DFT results

Compound; Space group; Case; Method; Calculated band gap [eV]; measured
antimony telluride; R-3m, No. 166; under 8 GPa; PBE0; 0.00; Sb2Te3 (tetradymite, R-3m) at ambient pressure: band gap 0.3 eV (298 K)
InGa3O6; R3, No. 146; -; PBE; 2.18; (In0.25Ga0.75)2O3 (alloy): band gap 4.55 eV (PLD film)